Computed values

## reaction Ru(C2H5)Cp(CO)2* → RuCp(CO)2* + C2H5* on Ru(10-15) precovered with 4.1 C2H5 per nm², slab cell with a surface area of 1.69 nm²
r2SCAN+rVV10//rev-vdW-DF2 results
remark: the same calculation in rev-vdW-DF2 missed its lab check on clean surfaces' barriers; it binds differently on the clean surface
TS energy shift, covered minus clean surface, gas-referenced: 1.12 eV

## the reaction CH3CH2OH* → CH2CH2OH* + H* on Ir(111) precovered with 2.9 CH2CHCH2 per nm², 1.03 nm² cell
r2SCAN+rVV10//rev-vdW-DF2 results
remark: the same calculation in rev-vdW-DF2 missed its lab check on clean surfaces' barriers; it binds differently on the clean surface
TS energy shift, covered minus clean surface, gas-referenced: 0.53 eV

## breakdown of Al(CH3)3* into Al(CH3)2* and CH3* on an Mo(321) surface carrying a preadsorbed Br layer of 6.3 atoms per nm², slab cell with a surface area of 1.11 nm²
RPBE//rev-vdW-DF2 results
remark: the clean surface's value is doubtful
TS energy shift, covered minus clean surface, gas-referenced: 2.59 eV

## HCOOH* decomposition to HCOO* and H* on the (111) face of rhodium carrying 1.9 acetylacetonate groups per square nanometer, 1.57 nm² cell, acac: acetylacetonate
optB88-vdW//rev-vdW-DF2 results
remark: the same calculation in rev-vdW-DF2 missed its lab check on clean surfaces' barriers; the clean surface's value is doubtful; the clean surface's cell may differ in width
TS energy shift, covered minus clean surface, gas-referenced: -0.24 eV